Al5 Ca4 Mg3 (P6₃/mmc, no. 194) was studied in r2SCAN+rVV10, where its shear modulus equals 35 GPa and its Young's modulus equals 84 GPa. Within r²SCAN, Ac1 Ge2 (I4₁/amd, no. 141) is found to have an energy of the cheapest swap of two unlike atoms of 5.70 eV. Within r²SCAN, Ca16 O32 Rh1 Si7 (Cm, no. 8) is found to have a net magnetic moment of 0.05 μB/atom. The (-1 1 2) facet of As1 La1 Ni2 O6 (P1, no. 1) was studied in r2SCAN+U+rVV10, where its surface energy equals 1.11 J/m2. CeScO3 (Pnma) was studied in r²SCAN, where its density equals 5.90 g/cm³, its energy above competing phases equals -32 meV/atom and its cohesive energy equals 7.09 eV/atom. Within r²SCAN, Ca1 N16 Nb15 (Fmm2, no. 42) is found to have a bulk modulus of 314 GPa. The (2 1 1) facet of quadruple perovskite LaCu₃Ru₄O₁₂ was studied in r²SCAN, where its surface energy equals 1.52 J/m2. Within HSE06, Ge2 O7 Sr3 (I4/mmm, no. 139) is found to have a volume of 12.1 Å³/atom. Ca2 Pd2 Si1 (C2/c, no. 15) was studied in r2SCAN+rVV10, where its calculated band gap equals 0.00 eV. Ni2SiO4 (Fd-3m) (gap: HSE06, wavelength: 589, thickness: 500) was studied in an independent-particle absorption spectrum (r2SCAN+U, shifted to HSE06's gap), where its calculated height of the onset of absorption above the band gap equals 0.39 eV, its refractive index at 589 nm equals 1.92 and its birefringence at 589 nm equals 0.005. As measured, Ni2SiO4 (orthorhombic, Pnma) has a refractive index of 2.019 (at 589 nm, greatest principal value). The (0 1 0) facet of Hf1 N1 Zr2 (Cmc2₁, no. 36) was studied in r²SCAN (remark: on (010), with the saddle 0.98 eV below the gas), where its barrier to splitting gaseous H2O in r2SCAN equals 0.00 eV. As1 Bi1 Co1 O5 (P-1, no. 2) was studied in r2SCAN+U, where its energy of the cheapest swap of two unlike atoms equals 1.40 eV. Within r2SCAN+rVV10, Cd1 I4 Mn1 (C2/m, no. 12) (remark: the magnetic order is undecided) is found to have a largest atomic moment of 4.57 μB, a magnetisation of 0.28 T and a lead of parallel spins over the best other order of -3 meV per magnetic atom. Within HSE06, In1 S3 Si1 (P-31m, no. 162) is found to have a calculated least direct gap of 3.00 eV, a calculated band gap with spin-orbit coupling of 2.56 eV, a density of 3.13 g/cm³ and an energy above competing phases of 45 meV/atom. Within optB88-vdW, Ge3 Te4 (R-3m, no. 166) is found to have a volume of 28.3 Å³/atom. Within r²SCAN, perovskite CaOsO₃ is found to have a bulk modulus of 199 GPa. Within r2SCAN+rVV10, In4 S2 Se3 (C2/m, no. 12) is found to have a volume of 24.4 Å³/atom. N2 O1 Sr3 Zn1 (P4/mmm, no. 123) was studied in HSE06, where its net magnetic moment equals 0.00 μB/atom. The (0 0 1) facet of O2 Sm2 Te1 (I4/mmm, no. 139) was studied in r2SCAN+rVV10 (remark: about 1.8 eV less on a face of like energy; 4f levels left out), where its semilocal electron affinity equals 4.46 eV and its semilocal ionisation energy equals 6.31 eV. Ag1 Nd5 Te4 (I4/m, no. 87) was studied in r²SCAN, where its shear modulus equals 29 GPa and its Young's modulus equals 75 GPa. Within r²SCAN, an O interstitial defect in Ga41 Mo8 (R-3, no. 148) is found to have a binding energy of one added O atom of 2.78 eV, a volume that one added O atom takes up of 12.8 Å³ and a change of the cell's net moment with one O atom added of 0.00 μB. Hf1 Ni2 Sb1 (P6₃/mmc, no. 194) was studied in r²SCAN, where its bulk modulus equals 151 GPa. The (2 2 1) facet of delta-NiIn (Pm-3m, no. 221) (no spin) was studied in r²SCAN, where its work function equals 4.45 eV. Within HSE06, Ag2 Cu1 S4 Sb1 (I-42m, no. 121) is found to have a net magnetic moment of 0.00 μB/atom.